Relaxed structures from a DFT study of Sr on Al's site in AlN (P63mc)

They can include metastable forms, forms that only their symmetry keeps from distorting, and reference structures, such as a clean host or a free molecule. Many lattices were held, and may come from another functional. Learned potentials proposed many of the starting structures, and made any amorphous part.

A supercell with the defect (79 Al, 80 N and 1 Sr atoms, charge +2, net moment 1 μB), relaxed in HSE06:
160
Lattice="-12.4285 0 0 6.2142 -5.3817 9.9579 -1.5536 13.4542 0" pbc="T T T"
Al -12.443 1.802 0.013
Al -3.092 1.796 0.002
Al -10.889 4.5 0.009
Al -7.759 4.49 0.012
Al -9.321 7.171 -0.001
Al -3.103 7.184 0.014
Al -10.878 9.844 0.007
Al -7.768 9.849 0.001
Al -4.657 9.867 0.012
Al -1.556 9.868 0.012
Al -12.428 12.555 0.019
Al -6.21 12.566 0.004
Al -9.412 1.853 0.115
Al -6.12 1.85 0.075
Al -9.319 12.448 0.112
N -10.867 -0.894 1.904
N -4.674 -0.892 1.895
N -1.549 -0.89 1.888
N -6.209 1.798 1.945
N -3.106 1.787 1.899
N 0.006 1.788 1.902
N -10.872 4.484 1.901
N -7.773 4.481 1.905
N -4.663 4.471 1.891
N -1.549 4.469 1.89
N -9.323 7.175 1.896
N -6.227 7.167 1.885
N -3.106 7.177 1.934
N 0.008 7.173 1.888
N -10.877 9.871 1.894
N -7.779 9.873 1.89
N -4.661 9.866 1.93
N -1.558 9.867 1.919
N -7.772 -0.916 1.965
N -9.338 1.804 1.967
Al -10.892 0.888 2.529
Al -7.77 0.897 2.523
Al -4.647 0.894 2.508
Al -1.551 0.899 2.493
Al -9.325 3.612 2.528
Al -6.22 3.603 2.508
Al -3.105 3.583 2.482
Al 0.005 3.583 2.492
Al -10.873 6.28 2.491
Al -7.777 6.279 2.489
Al -4.681 6.264 2.453
Al -1.531 6.26 2.455
Al -9.329 8.966 2.486
Al -6.236 8.956 2.455
Al -3.102 8.973 2.504
Al 0.005 8.96 2.48
Al -10.896 11.645 2.528
Al -7.753 11.649 2.518
Al -4.66 11.686 2.458
Al -1.555 11.671 2.485
N -3.115 -1.754 4.35
N -4.694 6.25 4.349
N -6.252 8.954 4.348
N -9.33 -1.799 4.411
N -6.214 -1.795 4.404
N 0 -1.771 4.371
N -7.774 0.895 4.407
N -4.665 0.907 4.396
N -1.551 0.902 4.392
N 1.555 0.899 4.409
N -9.323 3.594 4.411
N -6.228 3.583 4.395
N -3.108 3.585 4.385
N 0.011 3.578 4.388
N -7.774 6.276 4.392
N -1.523 6.251 4.35
N 1.555 6.274 4.392
N -9.33 8.964 4.38
N 0.012 8.956 4.367
N -3.122 8.962 4.491
Al -3.107 7.091 4.813
Al -4.732 9.908 4.82
Al -6.223 7.169 4.949
Al -7.775 -0.897 4.991
Al -4.671 -0.879 4.971
Al -1.551 -0.89 4.966
Al 1.554 -0.889 4.998
Al -9.323 1.799 4.995
Al -6.224 1.792 4.985
Al -3.105 1.792 4.977
Al 0.003 1.791 4.987
Al -7.772 4.486 4.988
Al -4.671 4.459 4.959
Al -1.542 4.46 4.957
Al 1.552 4.485 4.988
Al -9.326 7.174 4.973
Al 0.006 7.173 4.963
Al -7.792 9.863 4.962
Al -1.492 9.903 4.964
Al 1.554 9.86 4.982
N -3.497 -3.362 6.724
N -3.107 6.714 6.718
N 0.215 -3.461 6.808
N -6.261 -3.574 6.864
N 3.148 -3.583 6.876
N -7.773 -0.889 6.886
N -4.697 -0.857 6.87
N -1.551 -0.909 6.878
N 1.584 -0.849 6.891
N -6.232 1.789 6.883
N -3.105 1.777 6.877
N 0.008 1.784 6.888
N 3.114 1.814 6.893
N -4.682 4.414 6.864
N -1.535 4.426 6.865
N -7.767 4.492 6.888
N 1.553 4.489 6.89
N -9.316 7.176 6.881
N -6.194 7.183 6.874
N -0.004 7.181 6.88
Sr -3.22 8.898 7.428
Al -6.234 -1.78 7.468
Al 0.054 -1.752 7.461
Al 3.111 -1.79 7.465
Al -3.147 -1.652 7.49
Al -7.78 0.897 7.478
Al -4.677 0.928 7.469
Al -1.545 0.899 7.466
Al 1.574 0.919 7.482
Al -6.246 3.558 7.475
Al -3.104 3.558 7.464
Al 0.027 3.56 7.476
Al 3.108 3.597 7.48
Al -4.755 6.146 7.487
Al -1.45 6.169 7.483
Al -7.78 6.271 7.471
Al 1.564 6.278 7.472
Al -6.36 8.947 7.492
Al 0.054 8.997 7.459
Al 3.092 8.963 7.474
N -4.648 -4.482 9.366
N 1.557 -4.481 9.367
N 4.669 -4.487 9.368
N -6.208 -1.797 9.366
N -3.105 -1.799 9.368
N 0.002 -1.79 9.369
N 3.108 -1.799 9.367
N -4.66 0.9 9.364
N -1.556 0.891 9.363
N 1.56 0.907 9.385
N 4.657 0.898 9.382
N -6.219 3.591 9.372
N -3.108 3.588 9.361
N 0.003 3.591 9.377
N 3.108 3.596 9.385
N -7.756 6.284 9.369
N -4.652 6.283 9.361
N -1.561 6.285 9.361
N 1.551 6.281 9.376
N -1.555 -4.486 9.781
Al 1.567 -0.889 9.952
Al 4.66 -0.901 9.952
Al -6.215 1.792 9.956
Al -0.004 1.788 9.95
Al 3.112 7.177 9.956
